DFT results

With r²SCAN, we obtain for orthorhombic La4Rh3Pd (Pmm2) a C11 of 117 GPa, a C12 of 72.4 GPa, a C13 of 58.2 GPa, a C22 of 99.2 GPa, a C23 of 73.2 GPa and a C33 of 92.7 GPa.
Calculations on orthorhombic Hf2AsPS2 (Imm2) with r²SCAN yield a C11 of 198 GPa, a C12 of 71.7 GPa, a C13 of 42.9 GPa, a C22 of 221 GPa, a C23 of 58.3 GPa and a C33 of 330 GPa.
Calculations on TiNiGe half-Heusler with r²SCAN yield a C11 of 268 GPa, a C12 of 106 GPa and a C44 of 104 GPa.
Calculations on triclinic C4H10N4Na2O7 (P-1) with r²SCAN+rVV10 yield a C24 of -1.8 GPa, a C25 of -1.0 GPa, a C26 of -3.5 GPa, a C34 of 4.8 GPa, a C35 of -1.9 GPa and a C36 of -0.4 GPa.